{"formula": "Si(100)-(2×1), with one H on each dimer atom versus methylated amorphous SiO2 (a model of SiOCH), with 2.8 Si-CH3 and 1.4 OH per nm²", "case": "initial uptake of bis(ethylcyclopentadienyl)ruthenium after the inhibitor butylphosphonic acid (100 Pa; a layer with a one-molecule gap in each cell wherever it stays, which leaves SiOCH with none), at 10 Pa precursor", "xc": "transition-state theory on optB88-vdW//r2SCAN+rVV10 (no better than guessing on published processes)", "remark": "r2SCAN+rVV10 missed its lab check on sticking probabilities; first steps on ideal surfaces, not a film's selectivity; one patch of a glass that a learned potential made; the slab may have a lower form; this approach missed its lab check on selectivity; uptake on SiOCH may be too high", "log₁₀[r_uptake(H-terminated Si)/r_uptake(SiOCH)] at 250 °C": -21.6, "log₁₀[r_uptake(H-terminated Si)/r_uptake(SiOCH)] at 350 °C": -19.3}